Within r²SCAN, the (100) face of AgScSe<sub>2</sub> (space group P2<sub>1</sub>2<sub>1</sub>2<sub>1</sub>) (4.0 Å thick film) is found to have an electron affinity of 3.9 eV.

Within r²SCAN, the (11-20) face of SnCa<sub>2</sub>Te<sub>3</sub> (space group P-3m1) (6.7 Å thick film) is found to have an electron affinity of 3.7 eV.

Within r2SCAN+D3(BJ), the (11-20) face of ZnSrSi (space group P6<sub>3</sub>/mmc) (8.5 Å thick film) is found to have an electron affinity of 3.0 eV.

Within HSE, the (010) face of CdSbO<sub>2</sub>Cl (space group P2<sub>1</sub>/m) (10.0 Å thick film) is found to have an electron affinity of 3.2 eV.

The (010) face of Si<sub>2</sub>GeN<sub>4</sub> (space group P2<sub>1</sub>/m) (4.4 Å thick film) was studied in HSE, where its electron affinity equals 4.8 eV.

Within PBEsol+D3, the (010) face of SnCa<sub>2</sub>Se<sub>4</sub> (space group Pbam) (11.7 Å thick film) is found to have an electron affinity of 4.5 eV.

Within DFT-LDA, a two-dimensional crystal of InScS<sub>3</sub> (space group Cmc2<sub>1</sub>) (thickness 1 layer) is found to have an electron affinity of 4.8 eV.

Within revTPSS, the (10-10) surface of Be3ZnCd2Se3Te3 (space group P31m) (6.1 Å film) is found to have an electron affinity of 3.5 eV.

The (11-20) surface of InGa3AsSb3 (space group R3m) (8.6 Å film) was studied in HISS (remark: doubtful: this k-mesh is coarse for a metal), where its electron affinity equals 3.7 eV.

Within HSEsol, the (010) face of AlNaSe<sub>2</sub> (space group C2/c) (4.4 Å thick film) is found to have an electron affinity of 2.5 eV.

Within HSE, the (100) face of CaK<sub>2</sub>Br<sub>4</sub> (space group C2/m) (18.3 Å thick film) is found to have an electron affinity of 1.5 eV.

Within r²SCAN, the (010) face of NiWO<sub>4</sub> (nickel(II) tungstate) (space group P2<sub>1</sub>/c) (4.7 Å thick film) is found to have an electron affinity of 5.6 eV.

Within HSE, Cl substituting for S (site 2 of 6) in a sheet of W4MoS6Te4 (1 in 18) (remark: doubtful) is found to have an electron affinity of 3.5 eV.

The (110) face of TlRbS (space group C2/m) (16.8 Å thick film) was studied in HISS, where its electron affinity equals 2.1 eV.

The (001) face of TaRb<sub>2</sub>FrTe<sub>4</sub> (space group I-42m) (9.2 Å thick film) was studied in HISS, where its electron affinity equals 3.1 eV.

A sheet of TeSe2 (space group R-3m) (5 layers) was studied in rev-vdW-DF2, where its electron affinity equals 5.5 eV.

Within DFT-LDA, the (010) face of Ga<sub>2</sub>S<sub>2</sub>Te (space group Cc) (13.9 Å thick film) is found to have an electron affinity of 4.7 eV.

The (001) face of TaBa<sub>2</sub>N<sub>3</sub> (space group C2/c) (19.7 Å thick film) was studied in r²SCAN, where its electron affinity equals 1.5 eV.

The (100) face of Al<sub>2</sub>In<sub>3</sub>Sb<sub>5</sub> (space group I-4m2) (4.5 Å thick film) was studied in r2SCAN+D3(BJ), where its electron affinity equals 3.7 eV.

The (010) surface of YMoN3 (space group Pmc21) (11.8 Å film) was studied in r²SCAN, where its electron affinity equals 3.8 eV.

The (001) surface of CuIrS2 (space group C2/m) (12.2 Å film) was studied in BLYP, where its electron affinity equals 4.3 eV.

Within HSE06+D3, a two-dimensional crystal of Mo<sub>2</sub>SSe<sub>2</sub>Te (space group Cm) (N = 2 layers) (remark: doubtful) is found to have an electron affinity of 3.9 eV.

Within HISS, a neutral Se vacancy (3-fold site) in a sheet of ScSe2 (36-atom cell) is found to have an electron affinity of 4.0 eV.

A neutral platinum vacancy (V<sub>Pt</sub>) in a sheet of PtAcI (24-atom host supercell) was studied in r²SCAN, where its electron affinity equals 4.2 eV.